Simulation summary

crystal & case & functional & remark & result \\
\hline
Si(001)-(2×1) surface terminated with hydrogen except at the reaction site & band of the symmetric Ge-H stretch of GeH3 bonded to Ge (2 modes per cell) at the reacting site after the step Ge2H6(g) → GeH3* + GeH3* (at the two atoms of one dimer (bare Ge and bare Ge)), 2.4 nm² cell & GGA-PBEsol & not checked against measurements; the product may have lower forms; rough, from few k-points & IR intensity per cell summed over both in-plane directions 97 km/mol \\
(0001)-oriented β-Si₃N₄ with 6.0 NH₂ and 6.0 NH surface species per nm² & band of the rock of NH2 bonded to Si (the 2nd highest in wavenumber of 3 such; one mode per cell) at the reacting site after the step N-H* + Hf(NEtMe)4 → N-Hf(NEtMe)3* + HNEtMe, 1.5 nm² cell & GGA-PBEsol & not checked against measurements; the product may have lower forms; less sure, as it couples to atoms that were held; rough, from few k-points & IR intensity per cell summed over both in-plane directions 1.5 km/mol \\
amorphous SiO2 with 4.1 OH per nm² & band of the symmetric C-H stretch of CH2 bonded to C and N (mixed with the symmetric C-H stretch of CH3 bonded to N; 2 modes per cell) at the reacting site before the step O-H* + O-Hf(NEtMe)3* → (O)2Hf(NEtMe)2* + HNEtMe (earlier: Hf(NEtMe)4 binds at O-H and loses NEtMe as HNEtMe), 1.5 nm² cell & rev-vdW-DF2 & not checked against measurements; one small patch, and a learned potential made the glass & infrared band strength per cell for out-of-plane polarisation 62 km/mol \\
HfO₂(1̄11) (monoclinic, hydroxylated, terminal OH 2.3/nm², bridging OH 2.3/nm²) & band of the Hf-O stretch of OH bonded to Hf (one mode per cell) at the reacting site after the step O-H* + HfI4 → O-HfI3* + HI, 1.3 nm² cell & GGA-PBEsol & not checked against measurements; the product may have lower forms & infrared band strength per cell for out-of-plane polarisation 8.1 km/mol \\
(2×1)-reconstructed Ge(100) surface with each dimer atom capped by a single H & band of the symmetric Si-C stretch of CH3 bonded to Si (one mode per cell) at the reacting site after the step Ge-H* + SiMe3(NMe2) → Ge-SiMe3* + HNMe2, 1.3 nm² cell & GGA-PBEsol & not checked against measurements; the product may have lower forms & infrared band strength per cell for out-of-plane polarisation 5.9 km/mol \\
saturated AlN(101̄0) with one Al–NH₂ bond per topmost Al and one N–H bond per topmost N & band of the bend of NH bonded to three Al (the highest in wavenumber of 4 such; one mode per cell) at the reacting site after the step N-H* + SiMe3(NMe2) → N-SiMe3* + HNMe2, 0.9 nm² cell & GGA-PBEsol & not checked against measurements; the product may have lower forms & infrared band strength per cell for out-of-plane polarisation 0.0 km/mol \\